DFT results

Calculations on the etch reaction CaF2(s) + Hacac(g) → CaF(acac)(g) + HF(g) of bulk crystalline CaF₂ (Fm-3m) with ωB97M-V//r2SCAN+rVV10 (remark: only r2SCAN+rVV10 has a lab check's verdict) yield an overall reaction energy per atom removed of 3.89 eV.
With RPBE//r2SCAN+rVV10, we obtain for the etch reaction LaF3(s) + 3 CH3COOH(g) → La(CH3COO)3(g) + 3 HF(g) of bulk LaF3 (P-3c1) (remark: only r2SCAN+rVV10 has a lab check's verdict) an overall reaction energy per atom removed of 2.61 eV.
Calculations on the reaction Al* + 3 F* + 2 HNMe2(g) → Al vacancy + AlF(NMe2)2(g) + 2 HF(g) at a top Al atom (originally bonded to 4 F and 2 O) on amorphous AlOF (in a rebuilt form of the surface, 1.39 nm² cell) with RPBE//r2SCAN+rVV10 (remark: r2SCAN+rVV10 missed its lab check on which materials etch; one site of one small amorphous model) yield an overall reaction energy per atom removed of 5.15 eV.
With rev-vdW-DF2//r2SCAN+rVV10, we obtain for the reaction Al* + 3 F* + pyridine(g) → Al vacancy + AlF3(py)(g) (py = pyridine) at a top Al atom (originally bonded to 5 F) on (112̄0) surface of α-AlF₃ (1.39 nm² supercell) (remark: not checked against measurements) an overall reaction energy per atom removed of 1.69 eV.
With ωB97M-V//r2SCAN+rVV10, we obtain for the reaction Al* + 3 F* + 3 SiBr4(g) → Al vacancy + AlBr3(g) + 3 SiFBr3(g) at a top Al atom (originally bonded to 3 O and 3 F) on fluorinated α-Al₂O₃(0001), θ(F) = 15.3 nm⁻² (1.37 nm² supercell) (remark: r2SCAN+rVV10 missed its lab check on which materials etch) an overall reaction energy per atom removed of 3.72 eV.
With HSE06-D3(BJ)//r2SCAN+rVV10, we obtain for the etch reaction LaCl3(s) + 2 NH3(g) → LaCl3(NH3)2(g) of bulk crystalline LaCl₃ (P63/m) (remark: only r2SCAN+rVV10 has a lab check's verdict) an overall reaction energy per atom removed of 1.35 eV.
Calculations on the etch reaction LiF(s) + HNMe2(g) → Li(NMe2)(g) + HF(g) of bulk crystalline LiF (Fm-3m) with RPBE//r2SCAN+rVV10 (remark: only r2SCAN+rVV10 has a lab check's verdict) yield an overall reaction energy per atom removed of 4.01 eV.
Calculations on the reaction Zr* + 4 F* + 2 HNMe2(g) → Zr vacancy + ZrF2(NMe2)2(g) + 2 HF(g) at a top Zr atom (originally bonded to already come out onto the surface, 6.4 Å from its site, and has 6 F) on fluorinated m-ZrO₂(1̄11), F areal density 18.0 × 10¹⁴ cm⁻² (on a reconstructed surface, cell area 1.33 nm²) with ωB97M-V//r2SCAN+rVV10 (remark: r2SCAN+rVV10 missed its lab check on which materials etch; the surface has many rebuilt forms, and lower ones may exist; the surface is metastable, as it has a lower form) yield an overall reaction energy per atom removed of 4.88 eV.
With RPBE//r2SCAN+rVV10, we obtain for the reaction Sn* + 4 F* + 2 Ga(NMe2)3(g) → Sn vacancy + SnF2(NMe2)2(g) + 2 GaF(NMe2)2(g) at a top Sn atom (originally bonded to 6 F) on SnF₄(001) surface (1.65 nm² supercell) (remark: r2SCAN+rVV10 missed its lab check on which materials etch) an overall reaction energy per atom removed of 0.67 eV.
Calculations on the etch reaction HfF4(s) + 4 HNMe2(g) → Hf(NMe2)4(g) + 4 HF(g) of bulk crystalline HfF₄ (C2/c) with HSE06-D3(BJ)//r2SCAN+rVV10 (remark: only r2SCAN+rVV10 has a lab check's verdict) yield an overall reaction energy per atom removed of 6.89 eV.
Calculations on the reaction In* + 3 F* + 3 CH3OH(g) → In vacancy + In(OCH3)3(g) + 3 HF(g) at a top In atom (originally bonded to 6 F) on InF₃(011̄2) surface (1.17 nm² supercell) with ωB97M-V//r2SCAN+rVV10 (remark: r2SCAN+rVV10 missed its lab check on which materials etch) yield an overall reaction energy per atom removed of 5.97 eV.
With r2SCAN+rVV10, we obtain for the reaction Ni* + 2 Hhfac(g) → Ni(hfac)2(g) + H2(g) at the added Ni atom (originally bonded to 3 Ni) on adatom on Ni(111) (1.30 nm² supercell) (remark: not checked against measurements; a structure isn't fully relaxed; another spin state is close in energy) an overall reaction energy per atom removed of -1.15 eV.
With rev-vdW-DF2//r2SCAN+rVV10, we obtain for the reaction Hf* + 4 F* + TMEDA(g) → Hf vacancy + HfF4(TMEDA)(g) (TMEDA = tetramethylethylenediamine) at a top Hf atom (originally bonded to 5 F and 1 O) on amorphous HfO₂ with 6.7 F/nm² (1.19 nm² supercell) (remark: not checked against measurements; one patch of a glass that a learned potential made; the surface is metastable, as it has a lower form) an overall reaction energy per atom removed of 1.56 eV.
Calculations on the reaction Hf* + 4 F* + Hacac(g) → HfF3(acac)(g) + HF(g) at the added Hf atom (originally bonded to 6 F) on HfF₄(100) carrying one additional HfF₄ formula unit (1.52 nm² supercell) with r2SCAN+rVV10 (remark: this method missed its lab check on which materials etch) yield an overall reaction energy per atom removed of 1.82 eV.
Calculations on the etch reaction NiCl2(s) + N2H4(g) → NiCl2(N2H4)(g) of bulk crystalline NiCl₂ (R-3m) with ωB97M-V//r2SCAN+rVV10 (remark: only r2SCAN+rVV10 has a lab check's verdict) yield an overall reaction energy per atom removed of 1.32 eV.
With RPBE//r2SCAN+rVV10, we obtain for the etch reaction Rh(s) + 3 Hhfac(g) → Rh(hfac)3(g) + 1.5 H2(g) of solid rhodium (Fm-3m) (remark: only r2SCAN+rVV10 has a lab check's verdict) an overall reaction energy per atom removed of 1.06 eV.
With rev-vdW-DF2//r2SCAN+rVV10, we obtain for the etch reaction MgO(s) + 2 HCl(g) + TMEDA(g) → MgCl2(TMEDA)(g) + H2O(g) (TMEDA = tetramethylethylenediamine) of bulk crystalline MgO (Fm-3m) (remark: only r2SCAN+rVV10 has a lab check's verdict) an overall reaction energy per atom removed of -0.88 eV.
Calculations on the reaction Zr* + 4 F* + 4 Hhfac(g) → Zr vacancy + Zr(hfac)4(g) + 4 HF(g) at a top Zr atom (originally bonded to 6 F) on β-ZrF₄(1̄11) surface (1.80 nm² supercell) with RPBE//r2SCAN+rVV10 (remark: r2SCAN+rVV10 missed its lab check on which materials etch) yield an overall reaction energy per atom removed of 1.93 eV.
With ωB97M-V//r2SCAN+rVV10, we obtain for the reaction Sc* + 3 F* + 2 SiI4(g) → Sc vacancy + ScFI2(g) + 2 SiFI3(g) at a top Sc atom (originally bonded to 6 F) on ScF₃(100) surface at a six-coordinate site (1.62 nm² supercell) (remark: r2SCAN+rVV10 missed its lab check on which materials etch; includes a rearrangement of the surface; the vacancy's form may be peculiar to r2SCAN+rVV10) an overall reaction energy per atom removed of 3.88 eV.
With ωB97M-V//r2SCAN+rVV10, we obtain for the reaction Sn* + 4 F* + 3 HCl(g) → Sn vacancy + SnFCl3(g) + 3 HF(g) at a top Sn atom (originally bonded to 5 O and 1 F) on fluorinated rutile SnO2(110), with 9.3 F per nm² (1.29 nm² cell) (remark: r2SCAN+rVV10 missed its lab check on which materials etch; sensitive to the slab's thickness) an overall reaction energy per atom removed of 4.76 eV.
Calculations on the reaction Zn* + 2 F* + 2 Hacac(g) → Zn vacancy + Zn(acac)2(g) + 2 HF(g) at a top Zn atom (originally bonded to 5 F) on ZnF2(110) (1.65 nm² cell) with HSE06-D3(BJ)//r2SCAN+rVV10 (remark: r2SCAN+rVV10 missed its lab check on which materials etch) yield an overall reaction energy per atom removed of 2.49 eV.
Calculations on the reaction Ga* + 3 F* + 2 CH3CN(g) → Ga vacancy + GaF3(CH3CN)2(g) at a top Ga atom (originally bonded to 3 F and 2 O) on fluorinated β-Ga2O3(010), with 11.6 F per nm² (1.37 nm² cell) with RPBE//r2SCAN+rVV10 (remark: not checked against measurements; the surface is metastable, as it has a lower form) yield an overall reaction energy per atom removed of 1.20 eV.
Calculations on the reaction Mg* + 2 Cl* + PMe3(g) → Mg vacancy + MgCl2(PMe3)(g) at a top Mg atom (originally bonded to 5 Cl) on MgCl₂(101̄4) surface (1.56 nm² supercell) with RPBE//r2SCAN+rVV10 (remark: not checked against measurements) yield an overall reaction energy per atom removed of 1.10 eV.
Calculations on the reaction Cu* + 2 HCl(g) + TMEDA(g) → CuCl2(TMEDA)(g) + H2(g) (TMEDA = tetramethylethylenediamine) at the added Cu atom (originally bonded to 3 Cu) on adatom on Cu(111) (1.37 nm² supercell) with r2SCAN+rVV10 (remark: not checked against measurements) yield an overall reaction energy per atom removed of -1.49 eV.